Calculated properties

KAgF6 (space group R-3m) / DFT-PBEsol / elastic Debye temperature 185.0 K